First-principles data

We ran PET-OMat-S (machine-learned potential) on a nanosheet of tin monosulfide (biaxially strained in plane by +3%) (remark: without LO-TO splitting) and found that its top optical phonon is 299 cm-1. When tetragonal NbTi3ZrN5 (space group I4mm) ((001) biaxial strain, ε = -1.5%) is calculated with r2SCAN meta-GGA, the density of states within about 0.2 eV of the Fermi level is 0.346 states/eV per atom, the energy relative to the unstrained cell is 9.609 meV/atom and the mean in-plane stress, positive in tension is -10.66 GPa. We ran DFT (PBEsol) on orthorhombic silver(III) oxide (space group Fdd2) (ε = -1.5% along [001], all other strain components zero) and found that its computed smallest direct gap is 0.614 eV. We ran r²SCAN+rVV10 on monoclinic PdSeS (space group P21/c) (uniaxial [001] strain of +1%) (remark: without LO-TO splitting) and found that its top optical phonon is 446 cm-1.